DFT-PBEsol run on monoclinic Pb3S2I2 (space group C2/m, #12), (110) slab, 12.3 Å film finished: ionization potential (IP) = 5.36 eV
DFT-r2SCAN run on ZrNi5B2 (space group Immm), (100) surface, 8.4 Å film finished: mean NN distance = 2.073 Å, distance between the top and bottom atomic planes of the slab = 6.847 Å, closest atom–atom distance = 1.975 Å
DFT-r2SCAN run on BaPtZn (space group P63/mmc), Rb substituting for Ba, 1 in 8 (remark: doubtful) finished: mean density of states in a window of roughly ±0.4 eV centred on EF = 0.322 states/eV per atom
DFT-PBEsol run on tetragonal PtCu4 (space group I4/mmm, #139), (101) slab, 10.8 Å film finished: work function φ = 4.86 eV
DFT-r2SCAN run on MgLaPd2Zn (space group I-4m2), neutral Zn-on-Pd antisite, 25-atom cell, from the pure elements finished: E_f = 1.03 eV
DFT-r2SCAN run on monoclinic La2PdNiCu (space group P2_1/m, #11), (110) slab, 14.1 Å film finished: mean density of states in a window of roughly ±0.2 eV centred on EF = 0.700 states/eV per atom
DFT-PBEsol run on trigonal Mo7CrN8 (space group P3m1, #156), F dopant on a N site (site 4 of 4), 4.17% F finished: mean density of states in a window of roughly ±0.4 eV centred on EF = 0.436 states/eV per atom
DFT-HSE06 run on monoclinic Ca6Ge2O (space group P2_1/c, #14), neutral interstitial N, 36-atom cell finished: calculated largest Eg near the Fermi energy = 0.310 eV, calculated HOMO-LUMO energy gap ΔEHL = 0.310 eV, M_tot per cell = 1 μB, max. atomic spin moment ms = 0.024 μB
DFT-HSE06 run on hexagonal Ga2O3 (space group P6_3/mmc, #194), Ge dopant on a Ga site (6-fold site), 1 in 16 finished: calculated largest Eg near the Fermi energy = 3.384 eV, calculated HOMO-LUMO energy gap ΔEHL = 0.000 eV [measured: undoped Ga2O3 (C2/m): band gap 4.9 eV (bulk)]
HISS run on tetragonal Na2ZnSiSe4 (space group I-4, #82), (100) slab, 10.0 Å film finished: ionization potential (IP) = 6.69 eV
DFT-PBEsol run on hexagonal RbLiMoO4 (space group P6_3, #173) finished: average volume per atom = 17.9 Å^3/atom
DFT-r2SCAN run on orthorhombic HfGeSi2O8 (space group Immm, #71), neutral O vacancy (next to 1 Ge, 1 Hf and 1 Si), 36-atom cell, from the pure elements finished: E_f = 4.62 eV
LAK run on Sn5Se6 (space group C2/m) (remark: doubtful: it includes the strain energy of another functional's geometry) finished: E_form = -0.28 eV per atom
DFT-r2SCAN run on hexagonal Zr3TiWSi3 (space group P-6c2, #188), neutral Zr interstitial, 32-atom cell finished: mean density of states in a window of roughly ±0.4 eV centred on EF = 0.526 states/eV per atom
optB88-vdW run on rhombohedral Ca2RuCuO6 (space group R3, #146) finished: max. atomic spin moment ms = 1.015 μB
DFT-HSE06 run on monoclinic InGaS2Se (space group Cm, #8), (010) slab, 7.6 Å film finished: conduction band minimum below the vacuum level = 3.94 eV